{"compound": "W(CH3)6 on the Si-terminated tetragonal WSi2(112) surface at an initial W coverage of 18.5 atoms/nm²", "system": "simulation cell of 1.24 nm² in the surface plane", "method": "rev-vdW-DF2", "remark": "an adsorbed state may be short-lived; it may split as it lands; the layer is metastable", "shortest W(adsorbate)–W(surface) bond length [Å]": 2.72, "shortest C–W bond length between adsorbate and surface [Å]": 2.18, "shortest H–W bond length between adsorbate and surface [Å]": 2.01, "longest tungsten-carbon bond length in the adsorbate [Å]": 2.54, "longest carbon-hydrogen bond length in the adsorbate [Å]": 1.17, "longest tungsten-hydrogen bond length in the adsorbate [Å]": 2.09}